Calculated properties

crystal	symmetry	case	functional	remark	surface energy [J/m²]
Tl2RuCl2Br4	C2/m	(001)-oriented surface, 11.7 Å thick layer	HISS	doubtful: it includes the strain energy of another functional's geometry	0.05
Sc3AgIn2	P4/mmm	(110)-oriented surface, 7.1 Å thick layer	DFT-HSE06	doubtful: it includes the strain energy of another functional's geometry	1.13